amorphous SiO2 with 4.1 OH per nm², C atom (in C3H8HfN; bonded to 3 H and N) of the adsorbed product of the step O-H* + (O)2Hf(NEtMe)2* → (O)3Hf(NEtMe)* + HNEtMe (earlier: Hf(NEtMe)4 binds at O-H and loses NEtMe as HNEtMe, then the grafted group loses NEtMe as HNEtMe to another O-H), coverage 0.69 per nm²
functional: r2SCAN ΔSCF on r2SCAN+rVV10 geometries
remark: not checked against measurements; one small patch, and a learned potential made the glass; the surface is metastable, as it has a lower form; the product may have lower forms
C 1s core-level shift (CLS) vs. C bonded to 3 H and N in gas-phase TEMAH, averaged over 4 such atoms: 0.53 eV
initial-state contribution to the C 1s core-level binding-energy shift relative to C bonded to 3 H and N in gaseous Hf(NEtMe)4, averaged over 4 such atoms: 0.81 eV
C 1s CLS final-state contribution (ref. C bonded to 3 H and N, gaseous Hf(NEtMe)4, mean over 4 such atoms): -0.28 eV

aminated (001)-oriented monoclinic HfO2 with surface densities of 3.8 nm⁻² for bridging NH2 and 3.8 nm⁻² for bridging OH, C atom (bonded to O and 2 C; one of 2 alike) of intact adsorbed acetylacetone (enol), coverage 0.95 per nm²
functional: PBEsol ΔSCF on r2SCAN+rVV10 geometries
remark: not checked against measurements; the surface is metastable, as it has a lower form; at best metastable, as a reacted form is lower; less sure, as electrons probably drifted into a level that the hole pulls down
C 1s BE shift vs. C bound to O and 2 C in Hacac vapor, r(C–O) 1.25 Å, r(C–C) 1.43–1.50 Å: -0.60 eV